DFT results

Ba4Ag2N (P21/m) was studied in r²SCAN+SOC (remark: doubtful: it includes the strain energy of another functional's geometry), where its heat of formation equals -0.34 eV/atom.

Within SCAN+rVV10, RhCoZnSn (F-43m) (remark: doubtful) is found to have a heat of formation of -0.25 eV/atom.

Within HSE06+D3(BJ), a freestanding sheet of NbV3Te8 (R-3m) (1-layer-thick film) (remark: doubtful: it includes the strain energy of another functional's geometry) is found to have a heat of formation of -0.30 eV/atom.

Within DFT (LDA), ordered Mg0.5Hg0.5I (P63/mmc) (remark: doubtful: it relaxed to a cell whose proportions differ from the given one's by over 8%) is found to have a heat of formation of -0.92 eV/atom.

Within OFR2, Sc3HfC2Sb2 (P3m1) (remark: doubtful: it includes the strain energy of another functional's geometry) is found to have a heat of formation of -0.88 eV/atom.

La4SnPbGe4 (P4/m) was studied in DFT-PBEsol, where its heat of formation equals -0.82 eV/atom.

BSe (Fmm2) was studied in revTPSS (remark: doubtful: it includes the strain energy of another functional's geometry), where its heat of formation equals -0.14 eV/atom.

Sc4Ir3RhPt4Zn4 (P-43m) was studied in PET-OMat-S (machine-learned potential), where its heat of formation equals -0.79 eV/atom.

clinopyroxene LiFeSi2O6 (C2/c) was studied in DFT-r2SCAN (remark: not the ground state), where its heat of formation equals -2.59 eV/atom.

TaRh3 (P63/mmc) was studied in SOGGA, where its heat of formation equals -0.59 eV/atom.

ordered BaTe0.75Se0.25S (Cm) was studied in r²SCAN+D3(BJ), where its heat of formation equals -1.58 eV/atom.

HfPt4S4Se6 (Cm) was studied in MACE-MPA-0+D3(BJ) (machine-learned potential), where its heat of formation equals -0.59 eV/atom.

Ga7BAs4Sb4 (Amm2) was studied in DFT-HSE06, where its heat of formation equals -0.23 eV/atom.

ZnCd2Te3 (Cmc21) was studied in DFT-r2SCAN, where its heat of formation equals -0.56 eV/atom.

Pt3Sn4 (C2/m) was studied in r²SCAN+SOC, where its heat of formation equals -0.44 eV/atom.

Within DFT-PBEsol, Ti5Sb (Cmmm) is found to have a heat of formation of -0.27 eV/atom.

Rh2Pd (I4/mmm) was studied in DFT-HSE06 (remark: doubtful: it includes the strain energy of another functional's geometry), where its heat of formation equals 0.08 eV/atom.

Within rev-vdW-DF2, K2RuOsO2Cl8 (P-1) (remark: doubtful: it relaxed to a cell whose proportions differ from the given one's by over 8%) is found to have a heat of formation of -1.17 eV/atom.

BaInP (Pnma) was studied in PBEsol+D3 (remark: doubtful: it includes the strain energy of another functional's geometry), where its heat of formation equals -0.81 eV/atom.

Within MACE-MPA-0 (machine-learned potential), MoRu4Al3 (I4/mmm) is found to have a heat of formation of -0.55 eV/atom.

Within TM, a sheet of TaV3Te8 (R-3m) (1 layer) (remark: doubtful: it includes the strain energy of another functional's geometry) is found to have a heat of formation of -0.31 eV/atom.

Ca2MgPAs (Cmc21) was studied in PET-MAD-S 1.6 (machine-learned potential), where its heat of formation equals -1.26 eV/atom.

Within DFT (LDA), AgZnVO4 (I-4) (remark: doubtful: it includes the strain energy of another functional's geometry) is found to have a heat of formation of -1.79 eV/atom.

Within SCAN, Ti4Fe3RuAl8 (P-43m) (remark: doubtful: it includes the strain energy of another functional's geometry) is found to have a heat of formation of -0.42 eV/atom.

Within DFT-PBEsol, HfTiMoNi (P4mm) is found to have a heat of formation of -0.26 eV/atom.

Sn3Te2S2 (C2/m) was studied in DFT-PBEsol, where its heat of formation equals -0.32 eV/atom.

Within BEEF-vdW, Ti2TaMo3 (P4mm) (remark: doubtful: it includes the strain energy of another functional's geometry) is found to have a heat of formation of -0.10 eV/atom.

Within MACE-MPA-0 (machine-learned potential), Zr2Ti2Nb2Ni9 (P1) is found to have a heat of formation of -0.25 eV/atom.

Within DFT (LDA), Zr5Ru4Ni (P4/mmm) (remark: doubtful: it includes the strain energy of another functional's geometry) is found to have a heat of formation of -0.57 eV/atom.

Within vdW-DF3-opt2, MoGeSi (P4/nmm) (remark: doubtful: it includes the strain energy of another functional's geometry) is found to have a heat of formation of -0.33 eV/atom.

Within r²SCAN+SOC, Rb2HgGeSe4 (I-4) (remark: doubtful: it includes the strain energy of another functional's geometry) is found to have a heat of formation of -0.83 eV/atom.

Within DFT-r2SCAN, W3PN2 (P-62c) is found to have a heat of formation of 0.01 eV/atom.